DFT results

Si in Fd-3m, ordered alloy with carbon at a site fraction x = 1/8 on the silicon sublattice, electrically neutral P-43m cell of Si7C, tensile test along [111], fully relaxed apart from the imposed strain | DFT-r2SCAN | E_strain at tensile strain ε = 1% 1.2 meV atom⁻¹ | E_strain at tensile strain ε = 2.5% 7.6 meV atom⁻¹ | E_strain at tensile strain ε = 5% 29.3 meV atom⁻¹ | E_strain at tensile strain ε = 7.5% 63.1 meV atom⁻¹ | E_strain at tensile strain ε = 10% 106.6 meV atom⁻¹ | E_strain at tensile strain ε = 11.8% 142.0 meV atom⁻¹
tetragonal (P42/nmc) HfO2 with Zr on 75% of the cation sites, stress-free, one quasi-random Zr24Hf8O64 cell | HSE06 on r²SCAN+rVV10 geometries (remark: the same calculation in r2SCAN+rVV10 missed its lab check) | energy above the polar orthorhombic phase (Pca2_1) 42.8 meV per formula unit
4H-SiC in P63mc, B(C), 4H polytype, charge 0, spin 1/2, on the quasi-cubic site of C, about C1 symmetry, nucleus: Si with 4 C at 1.88 to 1.90 Å, 4.77 Å from the atom with the most spin, mean of 2 alike | DD-PBE0 on HSE06 geometries (remark: rough, as it's sensitive to the k-mesh; the isotropic part lacks core polarization) | ²⁹Si isotropic hyperfine coupling constant 6.96 MHz | ²⁹Si anisotropic HFCC A_aniso (A∥ = A_iso + 2A_aniso) -3.33 MHz
amorphous HfO2 surface bearing 6.7 OH groups per nm², reaction O-H* + Hf(MeCp)2Me2 → O-Hf(MeCp)2Me* + CH4 (Hf(MeCp)2Me2 = dimethylbis(methylcyclopentadienyl)hafnium) at a full inhibitor layer of (dimethylamino)trimethylsilane (bound by SiMe3(NMe2) + H* → SiC3H9* + C2H7N; 2.5 per nm²), less one molecule per cell,, 1.19 nm² periodic slab model | r²SCAN+rVV10 (remark: not checked against measurements; one patch of a glass that a learned potential made; other bonds change too) | reaction energy before product desorption, relative to the separated reactants -2.43 eV | net reaction energy with reactants and products at infinite separation -2.27 eV
amorphous SiO2 surface bearing 4.1 OH groups per nm², reaction [C2H3O2]* + HfCp2Cl2 → Cl* + [C2H3O2]Hf(C5H5)2Cl (HfCp2Cl2 = dichlorobis(cyclopentadienyl)hafnium) at a full inhibitor layer of acetic acid (bound by AcOH + OH* → C2H3O2* + H2O; 3.4 per nm²), 1.45 nm² periodic slab model | rev-vdW-DF2//r²SCAN+rVV10 (remark: not checked against measurements; a spectator ligand has slipped on or left its metal; from a constrained structure, not a true saddle; one patch of a glass that a learned potential made; the slab has a lower form) | energy of the transition state with respect to the separated reactants 1.44 eV | ETS − EIS, with the adsorbed state as initial state (IS) 2.28 eV
single Cu adatom on free-standing pristine graphene under 6% biaxial tensile strain | HSE06+rVV10 on r²SCAN+rVV10 geometries (remark: the same calculation in r2SCAN+rVV10 missed its lab check) | depth of the deepest binding site below the free-atom energy (positive if bound) 0.49 eV | transition-state energy for penetration relative to the free atom 4.20 eV
thermal ALD of Ni2Si on Ni-terminated δ-Ni2Si(100) (axes b < a < c) from Ni(iPr-amd)2, then SiH3CH3, doses: 10 Pa for 2 s then 100 Pa for 10 s, with 5 s purges, iPr-amd: N,N'-diisopropylacetamidinate | a mean-field microkinetic model on rev-vdW-DF2 (worse than guessing on published processes) (remark: this model missed its lab check; growth from the precursor alone may be false; the model has no sink for the precursor's carbon, so any that stays limits growth; saturation is unsure, as dense layers rebuild the surface; no growth of Ni2Si, with solid C favoured; that may be false, as this functional puts deposition too far uphill; the precursor alone deposits more if its residues can form a compound; a gap in growth may be false, as a full layer can jam in the model) | net Ni GPC at 200 °C 0.00 atoms/nm² | net Si GPC at 200 °C 0.00 atoms/nm²
Σ3 (44-5)/(-2-27)[1-10] ATGB in fcc Rh | DFT-r2SCAN | site-to-nucleus distance of the largest interstitial site 2.07 Å
gas-phase reaction BiH2(NEtMe) → BiH + HNEtMe | PBE0-D3(BJ) | magnitude of the imaginary frequency at the transition state 1391 1/cm | Bi-H distance of the breaking bond at the TS 1.859 Å | Bi-N distance of the breaking bond at the TS 2.295 Å | forming N-H bond length in the transition state 1.563 Å
tetragonal TiAl3 in I4/mmm, Ta(Ti) | DFT-r2SCAN (remark: not checked against measurements) | solution energy of Ta relative to bulk Ta and bulk Ti 0.18 eV
Ag_Li at the 180° (11-20) DW in R3c-LiNbO3, wall of Y type, charge 0, defect at (0.25, 0.25, 0.25) in the non-polar parent phase's rhombohedral cell, coverage of one defect per 82 Å² of wall | r²SCAN on r²SCAN+rVV10 geometries (remark: not checked against measurements) | binding energy of the defect to the domain wall, positive for attraction 0.101 eV | abs(ΔE) between the two domains 0.001 eV
amorphous ternary oxide containing indium and gallium in a mole ratio of 1 to 1, Ga atom (bonded to 4 O; 3.30 Å from the defect) at an O vacancy (charge 0; the missing O was bonded to 3 Ga; nearest metals Ga at 1.5 Å, Ga at 1.7 Å, Ga at 2.5 Å, In at 3.0 Å and Ga at 3.3 Å) | DFT-r2SCAN (remark: such values missed their lab check; a learned potential made the glass) | gallium-71 quadrupolar coupling C_Q 12.8 MHz | quadrupolar asymmetry parameter ηQ 0.39
polar Pca2₁ orthorhombic Hf0.5Zr0.5O2, (101) film, +2% biaxial strain, Hf16Zr16O64 SQS cell, single domain, axis 1 = long axis, axis 3 ∥ P (fluorite reference) | r²SCAN+rVV10 (remark: not checked against measurements) | C44 84 GPa | C55 75 GPa | C66 116 GPa
tetragonal CuAl2 in I4/mcm, Hf diffusion by exchange with a vacancy, substitutional on the Al site, paired with an Al vacancy, chemical potentials limited by the elemental phases or spontaneous vacancy formation, competing compounds neglected | DFT-r2SCAN (remark: this method missed its lab check; diffusion in real samples may be far faster) | activation energy of diffusion with equilibrium vacancies, Cu-rich 1.76 eV | activation energy of diffusion with equilibrium vacancies, Al-rich 2.00 eV
SiO2 on the polar faces of GaN, O atom (bonded to 1 H at 0.97 Å and 2 Si at 1.78 Å; 1.9 Å from the defect's centre; 2.8 Å into the amorphous SiO2 from the interface at the Ga face (0001) of GaN) at a Ga dangling bond (backed by three N) with added H (charge +2; 1.1 Å into the amorphous SiO2 from the interface at the Ga face (0001) of GaN) in a stack | r²SCAN ΔSCF on HSE06 geometries (remark: atoms' shifts narrowly missed their lab check; one small model of the interface; the passivant doesn't stay bonded at the defect; a bond of the stack has broken; the defect has rebonded away from its first site) | ΔEB(O 1s) referenced to the average line position inside the a-SiO2 layer without the defect 3.92 eV
elementary step SiCl2I* + * → SiCl2* + I* on TaSi2(10-12) with Si termination | optB88-vdW//rev-vdW-DF2 (remark: the same calculation in rev-vdW-DF2 missed its lab check) | transition-state energy relative to the adsorbed reactant 0.09 eV